First-principles data

At the r2SCAN level, Cs$_2$NiO$_3$ (Cmcm) (no spin) shows a ρ$_{calc}$ of 4.52 g/cm3 and a cohesive energy of the solid of 3.70 eV atom⁻¹.
At the r2SCAN level, Mo2Be3Si (P63/mmc) shows a magnetic moment per atom of 0.00 μB per atom.